Calculated properties

YSc4Ga5 [P4/mmm, No. 123] / r²SCAN / 4p-projected electron count per Ga site in the occupied bands: 2.3 / band center ε_4p − EF of occupied Ga states: -2.67 eV
C16H8S3 [Pmn21, No. 31] / r2SCAN+rVV10 / 2p-projected electron count per C site in the occupied bands: 3.1 / 1s-projected electron count per H site in the occupied bands: 0.7 / normalized first moment of the occupied H 1s projected density of states about the VBM: -6.90 eV / 3p-projected electron count per S site in the occupied bands: 4.0 / normalized first moment of the occupied S 3p projected density of states about the VBM: -4.14 eV